optB88-vdW//rev-vdW-DF2 predicts that the cleavage reaction N2H4(a) → 2 NH2(a) on the NH-covered Rh(211) facet (9.4 NH per square nanometre) (supercell area of 1.07 nm²) (remark: the same calculation in rev-vdW-DF2 missed its lab check on clean surfaces' barriers; the barrier may be too high, as the path starts above the reactants' lowest state; the layer rearranges into a higher form than its reference, and a lower one may exist; any barrier to entering the layer is left out) has an energy of the transition state relative to the gas-phase reactant of 0.12 eV.
rev-vdW-DF2 predicts that the band of the up-and-down vibration of H bonded to three Mo (mixed with the in-plane vibration of H bonded to three Mo; one mode per cell) at the reacting site after the step H2O → OH* + H* (H2O dissociates at a bond to H) on Mo(110) (clean) (1.1 nm² surface cell) (remark: such values missed their lab check in r2SCAN+rVV10; the product may have lower forms) has a harmonic wavenumber of 1235 cm-1.
HSE06 gives O vacancy with added S near the amorphous SiO2/amorphous InGaZnO4 interface (within non-crystalline InGaZnO4, 0.7 Å from interface no. 2) (remark: one site in one model) a net spin moment (charge state +1) of 1 μB, a length of the S atom's shortest bond, to Si (charge state +1) of 2.140 Å, an intrinsic atomic orbital (IAO) charge of the S atom (charge state +1) of -0.21 e and a largest Hirshfeld spin of one atom, on S (charge state +1) of 0.54 μB.
optB88-vdW//rev-vdW-DF2 predicts that *AlH(CH3)2 + *NiCl2 → *AlH(CH3)2Cl + *NiCl on Al-terminated Ni2Al3(10-11) (remark: this method puts whole depositions too far uphill) has a reaction energy (each species adsorbed separately) of -0.11 eV.
DD-RSH-CAM predicts that a niobium-on-aluminum substitution (NbAl) in YAG (yttrium aluminum garnet) (substitutional site 16a, coordination number 6 with O ligands, mean bond length at the site 1.92 Å) has a distance from the Nb atom to its nearest neighbour, O (charge +2) of 1.96 Å, a displacement of the Nb atom from the lattice site (charge +2) of 0.00 Å, a distance from the Nb atom to its nearest neighbour, O (charge +1) of 1.98 Å, a displacement of the Nb atom from the lattice site (charge +1) of 0.00 Å, a distance from the Nb atom to its nearest neighbour, O (charge 0) of 2.09 Å and a displacement of the Nb atom from the lattice site (charge 0) of 0.00 Å.
PBEsol on HSE06 geometries predicts that C on O's site next to Ti on Hf's site in HfO2 (Pca21) (charge -1, spin 1/2, on the O site with 3 Hf at a mean 2.10 Å, about C1 symmetry, nucleus: O with 3 Hf at 2.08 to 2.18 Å and 1 Ti at 2.38 Å, 2.79 Å from the atom with the most spin) (remark: this charge is never the stable one; the electron may be partly the host's own) has an isotropic ¹⁷O hyperfine coupling a of -15.9 MHz, an axial ¹⁷O hyperfine coupling b (A∥ = a + 2b) of -4.60 MHz, a quadrupole coupling eQVzz/h of ¹⁷O of -1.55 MHz and a net spin on the atom (in its Voronoi cell) of 0.034 electrons.
r2SCAN predicts that a vacancy of Ga next to a vacancy of Sb in zinc-blende GaSb (F-43m) (charge 0) (remark: such values missed their lab check, which had only other elements; one k-point can split like atoms by about 0.3 eV) has an initial-state Sb 3d binding-energy shift from the perfect crystal (mean over 3 atoms 3.0 Å from the defect's centre) of -0.59 eV, an initial-state Ga 2p binding-energy shift from the perfect crystal (mean over 2 atoms 3.8 Å from the defect's centre) of 0.66 eV, an initial-state Ga 2p binding-energy shift from the perfect crystal (one atom 3.9 Å from the defect's centre) of 0.71 eV, an initial-state Ga 2p binding-energy shift from the perfect crystal (mean over 6 atoms 4.5 Å from the defect's centre) of -0.17 eV, an initial-state Ga 2p binding-energy shift from the perfect crystal (mean over 3 atoms 5.3 Å from the defect's centre) of -0.23 eV and an initial-state Sb 3d binding-energy shift from the perfect crystal (mean over 2 atoms 5.5 Å from the defect's centre) of 0.25 eV.
rev-vdW-DF2//r2SCAN+rVV10 predicts that the etch step CCl4(g) → CCl3 (near the surface, with no covalent bond to it) + Cl (on 1 Sn), where the CCl3 is held as a cation (CCl4 breaking its C-Cl bond) on bare rutile SnO2(110) (1.29 nm² cell) (remark: not checked against measurements; sensitive to the slab's thickness; the product is barely a minimum) has a reverse barrier of -0.02 eV.
HISS gives a vacancy–titanium defect pair (VN–TiSi) in β-trisilicon tetranitride (P6_3/m, hexagonal) (N sublattice position coordinated by 3 Si atoms, mean separation 1.73 Å, total spin magnetization 0 μB (charge state +3), 1 μB (charge state +2), metastable state of the +2 defect) (remark: it has rearranged away from the named sites; one charge is never the lowest (negative U); such values missed their lab check) an emission width at 0 K (electron capture at charge +3) of 0.58 eV.
optB88-vdW on rev-vdW-DF2 geometries predicts that an ordered monolayer of the phosphonic acid C11H25O4P (R-PO(OH)2 → RPO3H* + ½ H2, R = 11-hydroxyundecyl) on bare Ni(111) (3.21 molecules per nm², 1 per cell) (remark: not checked against measurements) has a reaction energy per molecule (from the uncoated surface and the gas, negative if favourable) of -2.91 eV.
ωB97M-V/SMD//B3LYP-D4 predicts that the aqueous cleavage of the Si-N bond of Si(NHSiH3)2(NH2)-NHSiH3 (a cluster model of silicon nitride) by water (helped by NH3) (3 further explicit waters, etchant at 1 mol/L, associative path) (remark: this method missed its lab check) has an electronic energy of the third intermediate relative to the separated reactants (adduct) of -11.7 kJ/mol, an electronic energy of the fourth transition state relative to the separated reactants (H transfer) of -5.8 kJ/mol, an electronic energy of the fourth intermediate relative to the separated reactants (adduct) of -32.1 kJ/mol, an electronic energy of the fifth transition state relative to the separated reactants (Si-N breaks) of -29.0 kJ/mol and an electronic energy of the product complex relative to the separated reactants of -93.6 kJ/mol.
r2SCAN molecular dynamics gives one impact of a neutral 25 eV Ar atom on a-SiO2 with F (reconstructed) (incident along the normal, aimed at a point 0.1 Å from the highest atom, which is F, on a line that passes 0.10 Å from F 0.8 Å above the top and 1.02 Å from Si 0.4 Å below the top, slab at 0 K, at the moment of the greatest force on the projectile) (remark: the total energy wasn't well conserved; one trajectory, not a mean; a learned potential made the glass) a kinetic energy of the projectile of 10.24 eV.
r2SCAN+rVV10 predicts that a free-standing (101) film of 6 cation layers cut from tetragonal (P42/nmc) ZrO2 (indexed on a 3.6 × 3.6 × 5.2 Å cell, with 2 H2O taken up on each face, doped with 2 Y for Zr and 1 O vacancy per 45 Å² cell, dopants in the second cation layer) (remark: not checked against measurements; includes a lasting rearrangement of the host) has a solution energy (taking up bixbyite Y2O3 and giving off monoclinic ZrO2) of -0.275 eV per Y.
r2SCAN gives an In atom (with a share of the trapped electrons; neighbours O at 2.11, 2.12, 2.21, 2.48 and 2.48 Å; nearest metal In at 3.02 Å; 4.49 Å from the defect) at an O vacancy holding one H (charge -1; as H on metal; the missing O was bonded to 2 In, 1 Ga and 1 Zn; nearest metals Zn at 1.8 Å, Ga at 2.0 Å, In at 2.2 Å, In at 2.6 Å and In at 3.3 Å) in amorphous In-Ga-Zn oxide (In:Ga:Zn = 3:2:1) (remark: a learned potential made the glass; it may ionize in a larger cell; metals trap two of the electrons, and in HSE06 such forms are almost never as stable as charge +1; includes a lasting rearrangement of the glass) a gain of s electrons in the atom's sphere (relative to the same atom without the defect) of 0.09.
HSE06 predicts that a tin–beryllium defect pair (SnGa–BeGa) in monoclinic gallia (charge +1, spin 1/2, on the Ga site with 4 O at a mean 1.84 Å and the Ga site with 6 O at a mean 2.00 Å, about Cs symmetry, nucleus: O with 1 Be at 1.59 Å and 2 Ga at 1.83 to 1.94 Å, 2.68 Å from the atom with the most spin, mean of 2 alike) has a net p spin on the atom (in its PAW sphere) of 0.021 electrons.
HSE06 ΔSCF on r2SCAN+rVV10 geometries predicts that a surface In atom (bonded to 3 P, and to O of the adsorbate; 0.2 Å below the adsorbate-free surface's top heavy atom) beside the adsorbed product of the step H2O → OH* + H* (H2O dissociates at a bond to H) on bare InP(110) surface (surface coverage 0.68 nm⁻²) (remark: its lab check passed, but had no case like this; the product may have lower forms) has a core-level In 3d5/2 binding-energy shift (relative to the substrate's own line) of -0.33 eV.
PBEsol on HSE06 geometries gives a titanium-on-aluminum substitution (TiAl) in wurtzite aluminium nitride (charge 0, spin 1/2, about Cs symmetry, nucleus: Al with 4 N at 1.88 to 1.90 Å, 3.16 Å from the atom with the most spin, mean of 2 alike) (remark: the isotropic part lacks core polarization) an isotropic ²⁷Al hyperfine coupling a of 10.6 MHz and an axial ²⁷Al hyperfine coupling b (A∥ = a + 2b) of 1.14 MHz.
rev-vdW-DF2 predicts that F atom adsorbed on Ir(111) at a N precoverage of 3.9 nm⁻² (supercell area of 1.03 nm²) has a shortest bond from adsorbate F to surface Ir of 1.95 Å.
HSE06 predicts that Li on Mg's site next to a vacancy of Mg in MgO (Fm-3m) (charge -1, spin 1, about C2v symmetry, nucleus: Mg with 6 O at 2.02 to 2.20 Å, 2.2 Å from the atom with the most spin, mean of 2 alike) has a quadrupole coupling eQVzz/h of ²⁵Mg of 6.31 MHz, a field-gradient asymmetry η of 0.10, a net spin on the atom (in its Voronoi cell) of 0.011 electrons, a net s spin on the atom (in its PAW sphere) of -0.002 electrons, a net p spin on the atom (in its PAW sphere) of 0.002 electrons and a net d spin on the atom (in its PAW sphere) of 0.003 electrons.
DD-r2SCAN predicts that a native aluminum interstitial (Al_i) in sapphire (aluminium oxide) (total magnetic moment 1 μB for q = +2 and 0 μB for q = +1) (remark: one charge is never the lowest (negative U)) has a transition level above valence band (+2/+1) of 7.46 eV and a transition level below conduction band (+2/+1) of 2.69 eV.
r2SCAN+rVV10 predicts that a 4-atom Mg cluster on Ru(0001), with a quarter layer of O in hcp hollows (2×2) (unreacted with the surface) (remark: this method missed its lab check; a larger cell may hold a lower, longer shape; rests on an intact structure that is metastable against reacting with the surface; the slab's magnetism may be an artefact) has an energy of the heaped or upright form less the flat-lying form of 1.84 eV.
r2SCAN+rVV10 predicts that one Zr atom on substrate-free monolayer 1H-MoTe2 with one vacant Mo site (remark: not checked against measurements; a trap on the path costs more to leave; leaving the opening costs more) has a barrier to pass through the sheet from where it lands of 0.37 eV.
r2SCAN predicts that a vacancy–sulfur defect pair (VAs–SAs) in zinc-blende gallium(III) arsenide (F-43m, cubic) (total magnetic moment 0 μB for q = 0 and 1 μB for q = -1) (remark: the same atoms are lower as another defect; it has rearranged away from the named sites; such values missed their lab check) has a relaxation energy (charge -1, from the geometry of charge 0) of 0.78 eV.
LAK on r2SCAN geometries predicts that the P-4m2 phase of InAlP2 with silicon substituted for 3.12% of its aluminum atoms (3.4×10²⁰ dopants per cm³) (ordered alloy phase, periodic dopants in the neutral charge state, undoped r2SCAN lattice vectors, spin-orbit effects omitted) (remark: not checked against measurements) has a shift of the valence band edge on doping (aligned at the host's cores) of -0.012 eV, a spectral weight kept by the valence band edge of 99 %, a share of the valence band edge on Si of 0.1 %, a shift of the conduction band edge on doping (aligned at the host's cores) of -0.039 eV, a spectral weight kept by the conduction band edge of 95 % and a share of the conduction band edge on Si of 2.8 %.
HSE06 on r2SCAN geometries gives an O atom (bonded to 1 In and 3 Zn; 3.60 Å from the defect) at interstitial H (charge -1; as H on metal; nearest metals Zn at 1.7 Å, Zn at 1.7 Å, Zn at 2.6 Å, In at 2.6 Å and In at 3.3 Å) in non-crystalline In-Zn oxide of metal composition In:Zn = 1:5 (remark: such values missed their lab check; a learned potential made the glass; usually not the lowest form at this charge) a quadrupole coupling C_Q of ¹⁷O of 2.82 MHz.
r2SCAN+rVV10 predicts that fluorinated m-ZrO2 (001) surface, bridging F density 7.5 nm⁻², following replacement of 0.9 O nm⁻² at 2 F per O (1.07 nm² supercell) (remark: a rebuilt layer, which a real surface needn't reach) has a highest occupied level of the slab's upper half (relative to vacuum) of -8.57 eV and a lowest unoccupied level of the slab's upper half (relative to vacuum) of -4.01 eV.
LAK on r2SCAN geometries gives a Ga atom (bonded to 4 O; 3.53 Å from the defect) (the higher in coupling of 2 such) at an O vacancy with one H 2.4 Å away (charge -1; as H on metal; the missing O was bonded to 1 Ga and 2 Zn; the metals nearest to the vacant site are Ga at 1.4 Å, Zn at 1.6 Å, Zn at 1.7 Å, Ga at 3.3 Å and Ga at 3.4 Å) in non-crystalline Ga-Zn oxide of metal composition Ga:Zn = 1:1 (remark: such values missed their lab check; a learned potential made the glass; metals trap two of the electrons) a quadrupole coupling C_Q of ⁷¹Ga of 15.9 MHz.
HSE06 gives monoclinic (P21/c) ZrO2 with Ho on 6.25% of the cation sites and compensating vacancies on 1.56% of the O sites (stress-free, one quasi-random Zr30Ho2O63 cell) (remark: not checked against measurements; 4f levels left out) a calculated band gap (counting any defect levels) of 5.22 eV.
r2SCAN+rVV10 gives W(NtBu)2(NMe2)2 adsorbed on bare Cu2O(111) (molecular adsorption, coverage 0.81 nm⁻²) a net Bader charge on the adsorbate of 0.16 e and a vacuum level shift on adsorption of -1.19 eV.
RPBE ΔSCF on r2SCAN+rVV10 geometries gives a surface W atom (bonded to H and 10 W, and to Si of the adsorbate; level with the adsorbate-free surface's top heavy atom; one of 3 alike) beside intact adsorbed SiH4 on W(110) (clean surface) (surface coverage 0.88 nm⁻²) (remark: its lab check passed, but had no case like this; partly dissociated, with a bond stretched by over 18%; at best metastable, as a reacted form is lower) a core-level W 4f7/2 binding energy (from the Fermi level, calibrated to one measured line) of 31.11 eV and a core-level W 4f7/2 binding-energy shift (relative to the substrate's own line) of -0.29 eV.
r2SCAN+rVV10 predicts that one B atom on free-standing monolayer h-BN with a four-atom hole (one B and its three neighbours) (remark: bonds of the sheet break open; only between two bound sites, not for getting free; leaving the opening costs more; changing places with one of the sheet's atoms may be far easier) has a zero-point correction to the barrier to pass through the sheet from where it lands of -0.01 eV.
r2SCAN+rVV10 gives a free-standing brookite TiO2(111) slab with 6 cation layers (indices in the a, b, c = 9.2, 5.4, 5.1 Å setting, adsorbate-free) (remark: not checked against measurements) a surface stress along the cell's 7.47 Å edge (positive if tensile) of 0.76 N/m, a surface stress perpendicular to the cell's 7.47 Å edge (positive if tensile) of -0.33 N/m and a magnitude of the shear surface stress along the cell's 7.47 Å edge of 0.21 N/m.